DFT results

With r2SCAN, we obtain for tetragonal Y₂Bi (space group I4/mmm, tetragonal) a net magnetization of 0.4 Bohr magnetons per atom.

Calculations on CuNiS4 (space group P21/c) with r²SCAN+rVV10 yield a net magnetization of 0.0 Bohr magnetons per atom.